| Compound | Symmetry | System | Method | Result |
|---|---|---|---|---|
| orthorhombic WB | - | -1.2% uniaxial strain parallel to [010] | PET-OMat-S (machine-learned potential) | E_strain 1.862 meV per atom; applied uniaxial stress (σ > 0 for tension) -4.635 GPa |
| ordered Ga0.2Al0.8P0.4As0.6 | I-4m2 | +0.75% uniaxial strain parallel to [110] | r²SCAN | E_strain 0.339 meV per atom; applied uniaxial stress (σ > 0 for tension) 0.667 GPa |
| Zr3Ti3Ge2As | P-62m | +2% (0001) biaxial strain, out-of-plane dimension fixed | PET-MAD-S 1.6 (machine-learned potential) | E_strain 11.93 meV per atom; ⟨σ_∥⟩ (tension positive) 5.111 GPa |
| GeSiC | Imm2 | -3% uniaxial strain along [100] | HSE12 | E_strain 12.55 meV per atom; applied uniaxial stress (σ > 0 for tension) -9.232 GPa |
| ordered Sc0.5Al0.5N | P3m1 | ε_biax = -1.6% in the (0001) plane | PET-OMAD-S (machine-learned potential) | E_strain 4.339 meV per atom; ⟨σ_∥⟩ (tension positive) -3.724 GPa |
| ordered MgSe0.2Te0.8 | I-4m2 | ε_biax = -2% in the (001) plane | SCAN | E_strain 3.335 meV per atom; ⟨σ_∥⟩ (tension positive) -0.845 GPa |
| SrPb3S4 | R-3m | -0.5% uniaxial strain along [1-100] | r²SCAN+rVV10 | E_strain 0.135 meV per atom; applied uniaxial stress (σ > 0 for tension) -0.323 GPa |
| ilmenite-type NaNbO3 | R-3 | ε_biax = +2% in the (0001) plane | r²SCAN | E_strain 9.291 meV per atom; ⟨σ_∥⟩ (tension positive) 5.673 GPa |